DFT (r2SCAN) run on ScZnSn [Pnma] finished: formation energy = -0.47 eV per atom
DFT (r2SCAN) run on Sn3Ge3Si8 [R3m, #160], neutral Ge vacancy (V_{Ge}) (site 2 of 3), 42-atom cell (remark: doubtful: a label or description may not fit the structure that was computed) finished: avg. 1NN radial relaxation around the defect (+ outward, − inward) = -0.544 Å
optB86b-vdW run on chalcopyrite ZnGeAs2 [I-42d], Pt substituting for Ge, 1 in 8 (remark: doubtful: it includes the strain energy of another functional's geometry) finished: ΔE_sub = 0.79 eV
SevenNet-l3i5 (machine-learned potential) run on Pt2BiTe3 [P-3m1, #164], neutral Pt-on-Te antisite (Pt_{Te}), 36-atom cell, from the pure elements finished: formation energy = 1.16 eV
DFT (PBEsol) run on Ca2Ir2Ni [Immm, #71] finished: formation energy = -0.31 eV per atom
DFT (PBEsol) run on luzonite Cu3AsS4, As-site Na (Na_{As}), 1 in 4 finished: near-Fermi-level density of states (DOS, window half-width ≈ 0.4 eV) = 0.508 states/eV per atom
r2SCAN+rVV10 run on CaSn2S5 [Pmmn], sheet, 1 layer finished: VBM depth below vacuum = 6.55 eV
r2SCAN+D3(BJ) run on La5NS4 [R-3m, #166] finished: near-Fermi-level density of states (DOS, window half-width ≈ 0.2 eV) = 0.466 states/eV per atom
PET-OMat-S (machine-learned potential) run on (110)-oriented ScAuAg surface [I4mm, #107], 12.4 Å film finished: surface energy σ = 1.02 J/m²
DFT (PBEsol) run on ScHfN2 [R-3m, #166], neutral Hf vacancy (V_{Hf}), 28-atom cell finished: near-Fermi-level density of states (DOS, window half-width ≈ 0.4 eV) = 0.155 states/eV per atom
r2SCAN+D3(BJ) run on (010)-oriented Ti6TaIn5 surface [Cmmm, #65], 13.1 Å film finished: E_vac − EF = 4.37 eV
hybrid DFT (HSE06) run on FeCo5 [Cmmm], (010) surface, 10.5 Å film finished: near-Fermi-level density of states (DOS, window half-width ≈ 0.2 eV) = 0.344 states/eV per atom, spin polarisation of the electronic states near the Fermi level = -47.43 %, largest local magnetic moment (spin contribution) = 3.283 Bohr magnetons
HISS+SOC run on ordered HfS1.5Se0.5 [Pm, #6], sheet, 2 layers finished: calculated band gap = 1.91 eV
DFT (PBEsol) run on (10-10)-oriented Ba2SrS3 surface [P-3m1, #164], 7.6 Å film finished: VBM depth below vacuum = 4.84 eV
DFT (LDA) run on (110)-oriented ordered MgIn0.8Al0.2 surface [P4/mmm, #123], 6.8 Å film finished: near-Fermi-level density of states (DOS, window half-width ≈ 0.2 eV) = 0.484 states/eV per atom
HSE12s run on V2MoGe6 [C222] finished: calculated band gap = 0.00 eV